Computed values

At the DFT-r2SCAN level, hexagonal zirconium niobium oxide (ZrNb4O8) (P63/mmc, No. 194) shows a ρ_calc of 6.19 g/cm^3 and a cohesion energy of 6.97 eV atom⁻¹.
At the DFT-PBE level, Ba2Pb (Pnma) shows a volume of 46 Å3/atom.
At the r2SCAN+rVV10 level, LiSnF3 (R3m) shows a magnetic moment per atom of 0.0 μ_B/atom.
At the r2SCAN+U level, Rb2MgCrF6 (Cmmm) shows a ρ_calc of 4.20 g/cm^3.
According to r2SCAN+U, orthorhombic iron oxide (Fe3O4) (I212121, No. 24) has a ρ_calc of 5.07 g/cm^3. Measurements on Fe3O4 (cubic, Fd-3m) find a density of 5.17 g/cm³ (298 K).
According to DFT-HSE06, monoclinic SbTeI (C2/m, No. 12) has a calculated VBM–CBM gap of 1.3 eV. Experimentally, SbTeI (phase not stated) has an optical gap of 1.25 eV (along c, E parallel to c).
According to DFT-r2SCAN, Tl2TiO3 (Pnma) has an E_form of -2.1 eV atom⁻¹.
At the DFT-PBE level, hexagonal Co-Ga-Al compound Co2GaAl5 (P-6m2, No. 187) shows an E_form of -0.4 eV atom⁻¹.
At the r2SCAN, on the structure from r2SCAN+rVV10 level, monoclinic CsAg2PS4 (C2, No. 5) shows a high-frequency dielectric constant calculated with r2SCAN of 5.01.
According to DFT-HSE06, orthorhombic barium zirconium titanium oxide (Ba4Zr3TiO12) (Amm2, No. 38) has a calculated smallest valence-to-conduction band separation at the same k-point of 4.89 eV, a ρ_calc of 6.14 g/cm^3 and an energy relative to the most stable decomposition products of 2 meV/atom.
According to DFT-PBE, tetragonal cesium niobium nitride (CsNbN2) (P41212, No. 92) has a volume of 22 Å3/atom.
According to DFT-PBE, Be5P4N10 (Cm) has a volume of 8 Å3/atom.